Simulation summary

MgCd2SnO4 (space group Amm2, orthorhombic), neutral magnesium self-interstitial, 32-atom simulation cell
functional: r²SCAN+rVV10
remark: doubtful
total magnetic moment per cell: 0.227 μB
maximum local spin moment: 0.070 μB

CsCaMnCl6 (space group C2, monoclinic), neutral copper interstitial defect, 27-atom simulation cell
functional: DFT (r2SCAN)
remark: doubtful: the moment doesn't fit the electron count, so bands are partly filled on this k-mesh
total magnetic moment per cell: 14.49 μB
maximum local spin moment: 4.409 μB

HfZr2TiS8 (space group P3m1, trigonal), vanadium-on-titanium substitution, 1 of 4 replaced
functional: B1WC
total magnetic moment per cell: 1 μB
maximum local spin moment: 1.305 μB

D019 WCo3 (space group P63/mmc), Mo substituting for Co, 1 in 18
functional: HISS
total magnetic moment per cell: 29.3 μB
maximum local spin moment: 2.070 μB

Tl2Cr2PbO8 (space group R-3m, rhombohedral), neutral chromium-on-thallium antisite defect, 26-atom simulation cell
functional: DFT (LDA)
total magnetic moment per cell: 5 μB
maximum local spin moment: 3.014 μB

In2Al3N5 (space group R3m), neutral Al vacancy (site 2 of 3), 40-atom cell
functional: PBEsol+D3(BJ)
remark: doubtful: the moment doesn't fit the electron count, so bands are partly filled on this k-mesh
total magnetic moment per cell: 2.789 μB
maximum local spin moment: 0.462 μB

RbCrSnSe4 (space group Pm, monoclinic), neutral vacancy on the selenium sublattice (site 3 of 4), 28-atom simulation cell
functional: TASK
total magnetic moment per cell: 12 μB
maximum local spin moment: 3.572 μB

YFe4As2 (space group P4_2/mnm, tetragonal), silicon-on-arsenic substitution, 1 of 8 replaced
functional: DFT-PBEsol
remark: doubtful
total magnetic moment per cell: 10.63 μB

ε-InSe (space group P-6m2, hexagonal), molybdenum-on-indium substitution (site 2 of 2), 1 of 16 replaced
functional: r²SCAN+rVV10
remark: doubtful
total magnetic moment per cell: 3 μB
maximum local spin moment: 2.071 μB

MgSc2MnO6 (space group R-3, rhombohedral), sodium-on-magnesium substitution, 1 of 4 replaced
functional: PBEsol+U
total magnetic moment per cell: 11 μB
maximum local spin moment: 3.077 μB

ScIn2AlN4 (space group Amm2, orthorhombic), cadmium-on-scandium substitution, 1 of 4 replaced
functional: r²SCAN+D3(BJ)
total magnetic moment per cell: 1 μB
maximum local spin moment: 0.240 μB

γ-Li3PS4, neutral phosphorus-on-sulfur antisite defect (site 1 of 3), 32-atom simulation cell
functional: mTASK
total magnetic moment per cell: 0.998 μB
maximum local spin moment: 0.395 μB

Ga2AlSb3 (space group Pmm2), neutral Ga-on-Sb antisite (site 1 of 4), 24-atom cell
functional: DFT (r2SCAN)
remark: doubtful
total magnetic moment per cell: 0.443 μB
maximum local spin moment: 0.059 μB

MgPb2S2Se (space group I4/mmm, tetragonal), antimony-on-selenium substitution, 1 of 5 replaced
functional: optPBE-vdW
remark: doubtful: the moment doesn't fit the electron count, so bands are partly filled on this k-mesh
total magnetic moment per cell: 0.704 μB
maximum local spin moment: 0.145 μB

In4Ga2TeSe5 (space group P3m1, trigonal), germanium-on-gallium substitution (next to 1 In and 3 Se), 1 of 6 replaced
functional: PBEsol+D3(BJ)
remark: doubtful
total magnetic moment per cell: 0.210 μB
maximum local spin moment: 0.026 μB

RhCoNiAl3 (space group P3m1, trigonal), indium-on-aluminum substitution (next to 6 Al, 3 Co, 2 Ni and 3 Rh), In doping level: 5.56%
functional: DFT (r2SCAN)
remark: doubtful
total magnetic moment per cell: 8.563 μB

LiNbO3-type ZnPbO3 (space group R3c, rhombohedral), neutral vacancy on the lead sublattice, 40-atom simulation cell
functional: DFT (r2SCAN)
total magnetic moment per cell: 4 μB
maximum local spin moment: 0.654 μB

Cd4Hg3S6Se (space group P1), Sb substituting for S (site 6 of 6), 1 in 12
functional: r²SCAN+D3(BJ)-ATM
remark: doubtful
total magnetic moment per cell: 0.330 μB
maximum local spin moment: 0.077 μB

K4IrO4 (space group C2/m, monoclinic), chlorine-on-oxygen substitution, 1 of 16 replaced
functional: DFT-PBEsol
remark: doubtful: the cell isn't fully relaxed
total magnetic moment per cell: 10.95 μB
maximum local spin moment: 1.275 μB

Ag2ZnSiTe4 (space group I-4, tetragonal), iodine-on-tellurium substitution, 1 of 20 replaced
functional: DFT-PBEsol
remark: doubtful
total magnetic moment per cell: 0.248 μB
maximum local spin moment: 0.069 μB

MoO3-II (space group P2_1/m, monoclinic), zinc-on-molybdenum substitution, Zn doping level: 25%
functional: r²SCAN+rVV10
total magnetic moment per cell: 4 μB
maximum local spin moment: 1.591 μB

Ba2SnTe3 (space group P-3m1, trigonal), neutral vacancy on the tin sublattice, 24-atom simulation cell
functional: DFT (LDA)
remark: doubtful: the moment doesn't fit the electron count, so bands are partly filled on this k-mesh
total magnetic moment per cell: 1.484 μB
maximum local spin moment: 0.148 μB

TaNbO5 (space group P2_1/m, monoclinic), nitrogen-on-oxygen substitution (next to 3 Nb), N doping level: 10%
functional: DFT (r2SCAN)
total magnetic moment per cell: 1 μB

orthorhombic perovskite BaTiO3, cesium-on-barium substitution, 1 of 8 replaced
functional: DFT (r2SCAN)
remark: doubtful
total magnetic moment per cell: 0.333 μB
maximum local spin moment: 0.026 μB

AgBi3O4Br2 (space group Amm2, orthorhombic), lead-on-bismuth substitution (site 2 of 3), 1 of 9 replaced
functional: DFT-PBEsol
remark: doubtful: it relaxed to a cell whose proportions differ from the given one's by over 8%
total magnetic moment per cell: 1 μB
maximum local spin moment: 0.389 μB

KTaO3 (space group C2/m), neutral O vacancy (site 2 of 3), 30-atom cell
functional: r²SCAN+rVV10
total magnetic moment per cell: 2 μB

SrVZnF6 (space group P312, trigonal), neutral copper interstitial defect, 27-atom simulation cell
functional: DFT-PBEsol
total magnetic moment per cell: 8 μB
maximum local spin moment: 2.175 μB

YAG (Y3Al5O12) (space group Ia-3d), Zr substituting for Y, 1 in 12
functional: DFT (r2SCAN)
total magnetic moment per cell: 1 μB
maximum local spin moment: 0.459 μB

BaOsCoO6 (space group P312, trigonal), neutral osmium self-interstitial, 27-atom simulation cell
functional: DFT (r2SCAN)
total magnetic moment per cell: 3 μB

β-Si3N4 (space group P6_3/m, hexagonal), niobium-on-silicon substitution, 1 of 18 replaced
functional: WC
total magnetic moment per cell: 1 μB
maximum local spin moment: 0.662 μB

Sr2Cu2SSeF2 (space group P4mm), neutral Cu-on-Se antisite, 32-atom cell
functional: SOGGA
remark: doubtful
total magnetic moment per cell: 1 μB

W2STe3 (space group P-3m1, trigonal), niobium-on-tungsten substitution (next to 6 Te), Nb doping level: 25%
functional: DFT (r2SCAN)
total magnetic moment per cell: 0.961 μB
maximum local spin moment: 0.507 μB